DFT results

Crystal & Space group & Functional & R2SCAN gap with the coupling [eV] \\
\hline
Rb2 Sn1 Zn1 & Cmcm & r2SCAN + SOC & 0.66 \\
C$_{14}$H$_{13}$N$_{5}$O$_{5}$ & P$\bar{1}$ & r2SCAN + SOC & 1.91 \\
C$_{8}$H$_{12}$S$_{2}$ & Cmce & r2SCAN + SOC & 3.38 \\
Hf1 Ir2 Li2 Sn2 Ti1 & P$\bar{4}$m2 & r2SCAN + SOC & 1.19 \\
Cd1 Na1 P1 S4 & I$\bar{4}$ & r2SCAN + SOC & 3.36 \\
Cl4 Cs1 Hg1 Tl1 & P2$_{1}$/m & r2SCAN + SOC & 3.14 \\
Ba1 Cl8 Pb1 Sr2 & Pmmm & r2SCAN + SOC & 3.92 \\
Na$_{2}$GeO$_{2}$(OH)$_{2}$·5H$_{2}$O & P2$_{1}$ & r2SCAN + SOC & 4.92 \\
Co1 Pa1 Te2 & P1 & r2SCAN + SOC & 0.35 \\
SnCl$_{4}$·5H$_{2}$O & C2/c & r2SCAN + SOC & 4.00 \\
F6 Na1 Rb1 Ti1 & P312 & r2SCAN + SOC & 5.63 \\
Cu2 I4 Na1 Rb1 & I222 & r2SCAN + SOC & 2.69 \\